Calculated properties

AuSb (Fm3̄m, cubic), (1 1 0) face, 10.0 Å film
functional: r²SCAN
surface energy: 0.69 J/m2

Ba2Si3O8 (P21/c), (001) surface, 13.9 Å film
functional: HSEsol
remark: doubtful: it includes the strain energy of another functional's geometry
surface energy: 1.12 J/m2

Li2ZrO3 (Cmmm), (010) surface, 4.7 Å film
functional: r²SCAN
surface energy: 0.70 J/m2

SrSnS2F (P4/nmm), (100) surface, 5.8 Å film
functional: SCAN+rVV10
remark: doubtful: it includes the strain energy of another functional's geometry
surface energy: 0.72 J/m2

NaOsO3 (Pnma), (100) surface, 10.7 Å film
functional: TM
remark: doubtful: it includes the strain energy of another functional's geometry
surface energy: 1.39 J/m2

CoRh₄ (I4/m, tetragonal), (1 1 0) face, 4.2 Å film
functional: r²SCAN
surface energy: 2.54 J/m2

SnIn₂Ag₂ (P4/mbm, tetragonal), (1 0 0) face, 16.4 Å film
functional: PBEsol
remark: doubtful: the cells may differ in a second way, such as a distortion that only some of them made, so their differences needn't come from the stated change
surface energy: 0.62 J/m2

KAsSeO6 (P312), (11-20) surface, 4.8 Å film
functional: MS-B86bl
remark: doubtful: it includes the strain energy of another functional's geometry
surface energy: 0.20 J/m2

HgMgS₂ (Cm, monoclinic), (0 1 0) face, 10.3 Å film
functional: HSE06
surface energy: 0.40 J/m2

HgSn₅Se₆ (C2/m, monoclinic), (0 1 0) face, 6.3 Å film
functional: LDA
remark: doubtful: it includes the strain energy of another functional's geometry
surface energy: 0.68 J/m2

Co2Sb3 (R-3c), (10-11) surface, 7.9 Å film
functional: HSE06
remark: doubtful: it includes the strain energy of another functional's geometry
surface energy: 1.30 J/m2

Ir₂SrSi₂ (I4/mmm, tetragonal), (1 0 0) face, 4.1 Å film
functional: LDA
remark: doubtful: it includes the strain energy of another functional's geometry
surface energy: 1.91 J/m2